First-principles data

compound; method; remark; solute–vacancy binding energy [eV]; solute relaxation volume Ω_rel [Å3]; solute tracer diffusion activation energy [eV]; log10 impurity diffusivity [cm^2/s]
Sn in Cu at 250 °C and −1.5 GPa; LDA; positive pressure is hydrostatic tension; 0.465; 10.2; 1.86; -19.96